{"compound": "aqueous [Ga(C₆H₄O₂)(H₂O)₄]⁺ ion", "system": "octahedral, singlet, ligand bound by 2 phenolic O; ligand, in any protonation state: catecholate", "method": "B3LYP-D4/C-PCM with 12 explicit outer waters", "mean bond length from Ga to the ligand's phenolic O [Å]": 1.958, "mean Ga–O(H2O) bond length [Å]": 2.026, "count of donated hydrogen bonds to outer-sphere water": 8, "number of H-bonds accepted from outer-shell waters": 6}